Computed values

Q: What does r2SCAN+SOC give for free holes in Ca2CrN3 [P-1, #2] (remark: The undoped crystal's own electrons and holes change the coefficient by 10 μV/K or more up to 10¹⁹ per cm³ at 900 K, and the second set's often at heavier doping and lower temperature too. Those values, of which some even have their sign reversed, hang on the gap, and on giving electrons and holes the same relaxation time. r2SCAN usually makes a gap too narrow. HSE06 gives these bands a gap of 2.04 eV)?
A: The 600 K Seebeck coefficient when doped to 1e+18 carriers per cubic centimeter is 761 uV/K, the 600 K Seebeck coefficient when doped to 1e+19 carriers per cubic centimeter is 568 uV/K, the 600 K Seebeck coefficient when doped to 1e+20 carriers per cubic centimeter is 370 uV/K and the 600 K Seebeck coefficient when doped to 1e+21 carriers per cubic centimeter is 174 uV/K.

Q: What does HSE06+SOC give for free holes in CsAuSe3 [C2/c, #15]?
A: The 600 K Seebeck coefficient when doped to 1e+18 carriers per cubic centimeter is 626 uV/K, the 600 K Seebeck coefficient when doped to 1e+19 carriers per cubic centimeter is 429 uV/K, the 600 K Seebeck coefficient when doped to 1e+20 carriers per cubic centimeter is 243 uV/K and the 600 K Seebeck coefficient when doped to 1e+21 carriers per cubic centimeter is 112 uV/K.

Q: What does HSE06+SOC give for free holes in ordered MgSe0.75S0.25 [Pm-3m, #221]?
A: The 600 K Seebeck coefficient when doped to 1e+18 carriers per cubic centimeter is 672 uV/K, the 600 K Seebeck coefficient when doped to 1e+19 carriers per cubic centimeter is 474 uV/K, the 600 K Seebeck coefficient when doped to 1e+20 carriers per cubic centimeter is 282 uV/K and the 600 K Seebeck coefficient when doped to 1e+21 carriers per cubic centimeter is 126 uV/K.

Task: estimate the r2SCAN+SOC result for n-type carriers in Sr3ZnO4 [Cmmm, #65].
Answer: 600 K Seebeck coefficient when doped to 1e+18 carriers per cubic centimeter -447 uV/K, 600 K Seebeck coefficient when doped to 1e+19 carriers per cubic centimeter -253 uV/K and 600 K Seebeck coefficient when doped to 1e+20 carriers per cubic centimeter -94 uV/K

Q: What does r2SCAN+SOC give for free holes in Ba2CaIn2O6 [I4/mmm, #139]?
A: The 600 K Seebeck coefficient when doped to 1e+18 carriers per cubic centimeter is 633 uV/K, the 600 K Seebeck coefficient when doped to 1e+19 carriers per cubic centimeter is 435 uV/K, the 600 K Seebeck coefficient when doped to 1e+20 carriers per cubic centimeter is 243 uV/K and the 600 K Seebeck coefficient when doped to 1e+21 carriers per cubic centimeter is 95 uV/K.

Q: What does r2SCAN+SOC give for n-type carriers in IrAsS [Pca21, #29]?
A: The 600 K Seebeck coefficient when doped to 1e+18 carriers per cubic centimeter is -528 uV/K, the 600 K Seebeck coefficient when doped to 1e+19 carriers per cubic centimeter is -332 uV/K, the 600 K Seebeck coefficient when doped to 1e+20 carriers per cubic centimeter is -152 uV/K and the 600 K Seebeck coefficient when doped to 1e+21 carriers per cubic centimeter is -63 uV/K.

Q: What does r2SCAN+SOC give for free holes in Ga3AsTeSe2 [Cm, #8] (remark: The undoped crystal's own electrons and holes change the coefficient by 10 μV/K or more up to 10¹⁸ per cm³ at 600 K and up to 10¹⁹ at 900 K, and the second set's often at heavier doping and lower temperature too. Those values, of which some even have their sign reversed, hang on the gap, and on giving electrons and holes the same relaxation time. r2SCAN usually makes a gap too narrow. HSE06 gives these bands a gap of 0.85 eV)?
A: The 600 K Seebeck coefficient when doped to 1e+18 carriers per cubic centimeter is 368 uV/K, the 600 K Seebeck coefficient when doped to 1e+19 carriers per cubic centimeter is 364 uV/K, the 600 K Seebeck coefficient when doped to 1e+20 carriers per cubic centimeter is 185 uV/K and the 600 K Seebeck coefficient when doped to 1e+21 carriers per cubic centimeter is 51 uV/K.

Task: estimate the HSE06+SOC result for electrons in SrS3 [Aea2].
Answer: 600 K Seebeck coefficient when doped to 1e+18 carriers per cubic centimeter -673 uV/K, 600 K Seebeck coefficient when doped to 1e+19 carriers per cubic centimeter -475 uV/K, 600 K Seebeck coefficient when doped to 1e+20 carriers per cubic centimeter -283 uV/K and 600 K Seebeck coefficient when doped to 1e+21 carriers per cubic centimeter -116 uV/K